Simulation summary

r2SCAN predicts that orthorhombic PtAu5 [Cmmm] has a spectral width of the indefinite-permittivity range of 0.00 eV and an average interband ε₂ between 800 and 2500 nm of 27. r2SCAN predicts that hexagonal Zr3CoAl3Sn2 [P-62m] has a Sn 5s PDOS per atom integrated over occupied states of 1.2, an occupied Sn 5s band centre relative to E_F of -8.49 eV, a Sn 5p PDOS per atom integrated over occupied states of 3.0 and an occupied Sn 5p band centre relative to E_F of -3.33 eV. r2SCAN+rVV10 gives triclinic C2H18F6N8O2Si [P-1] a minimum oxygen–hydrogen bond distance d_min of 0.97 Å, a minimum nitrogen–hydrogen bond distance d_min of 1.01 Å, a minimum carbon–nitrogen bond distance d_min of 1.33 Å and a minimum silicon–fluorine bond distance d_min of 1.69 Å. r2SCAN+U shifted to the HSE06 gap gives orthorhombic RbMgFeF6 [Imma] a long-wavelength refractive index of 1.44, an ε_inf of 2.07, a refractive index n (λ = 589 nm) of 1.45, a birefringence Δn at long wavelengths of 0.010, an optical anisotropy Δn (589 nm) of 0.010 and a reciprocal dispersive power of 55. r2SCAN gives CaYRh2In4 [Amm2] (remark: metallic, and in good metals electrons carry most of the heat) a bulk-to-shear modulus ratio of 3.02, a longitudinal wave speed c_L of 4.02 km/s, a transverse elastic wave velocity v_t of 1.93 km/s, an average sound velocity of 2.17 km/s, a Debye temperature θ_D of 231 K and a glass limit of κ_lat of 0.56 W/m·K. r2SCAN gives tetragonal MgMnGe [P4/nmm] a mean net atomic charge of Mg from Bader analysis of 1.58 e, a mean net atomic charge of Mn from Bader analysis of 0.28 e and a mean net atomic charge of Ge from Bader analysis of -1.86 e. r2SCAN gives orthorhombic ordered CuGa0.5Al0.5 [Pmmn] a plasma frequency of 5.75 eV, an rms electron group velocity at E_F of 10.1 ×10⁵ m/s, a resistivity–mean free path product (ρλ) of 16.1 ×10⁻¹⁶ Ω m², a lowest plasma frequency ω_p of 5.11 eV, a max. plasma freq. of 6.73 eV and a resistivity scaling figure of merit ρλ for the best axis of 11.9 ×10⁻¹⁶ Ω m². r2SCAN gives orthorhombic Zr3Mn2Al6 [Pmmn] a net magnetization of 0.00 μB/atom.